Calculated properties

## Sr2Zn3O5 (space group Immm)
r2SCAN+SOC results
remark: The undoped crystal's own electrons and holes change the coefficient by 10 μV/K or more up to 10¹⁸ per cm³ at 900 K, and the second set's often at heavier doping and lower temperature too. Those values hang on the gap, and on giving electrons and holes the same relaxation time. r2SCAN usually makes a gap too narrow. HSE06 gives these bands a gap of 2.01 eV
undoped Seebeck coefficient (a, 600 K): -776 μV/K
undoped Seebeck coefficient (a, 900 K): -549 μV/K
undoped Seebeck coefficient (b, 600 K): -57 μV/K
undoped Seebeck coefficient (b, 900 K): -21 μV/K
undoped Seebeck coefficient (c, 600 K): -843 μV/K
undoped Seebeck coefficient (c, 900 K): -578 μV/K